[HSE06] Bi5V3O15 (P1), temperature: 300: BTE-calculated κ_latt in the direction of easiest heat flow at 300 K (DFT-HSE06) = 1.59 W m⁻¹ K⁻¹, average isotopically pure lattice thermal conductivity at 300 K (BTE, HSE06) = 1.11 W m⁻¹ K⁻¹, four-phonon scattering fraction for heat-carrying phonons at 300 K (BTE, HSE06) = 14.6 %, MFP below which phonons contribute 50% of κ_lat at 300 K (HSE06, BTE) = 9.6 nm, lattice thermal conductivity κ_a at 300 K (Boltzmann transport, HSE06 hybrid functional) = 1.16 W m⁻¹ K⁻¹, BTE-calculated LTC along the b axis at 300 K using HSE06 = 1.39 W m⁻¹ K⁻¹
[r2SCAN] orthorhombic LiBO2 (lithium metaborate) (Pna21), temperature: 300: c-axis lattice thermal conductivity at 300 K from the Boltzmann transport equation with r2SCAN = 38.24 W m⁻¹ K⁻¹
[r2SCAN] tetragonal Mn4Ni2Al3 (I4/mmm): ΔH_f = -0.36 eV atom⁻¹
[r2SCAN] monoclinic RaSiO3 (C2/c): shear modulus of elasticity = 30 GPa, Young's modulus E = 77 GPa
[SCAN] cubic Sc3Ru4Sn (Im-3m): ΔH_f = -0.63 eV atom⁻¹
[r2SCAN] XA-type Fe2CoSi, (110) slab: γ_surf = 2.31 J m-2
[r2SCAN] CdZnSbAs (P21/c): shear modulus of elasticity = 30 GPa, Young's modulus E = 76 GPa
[r²SCAN+rVV10] rhombohedral HgMo2Te4 (R-3m): incompressibility = 37 GPa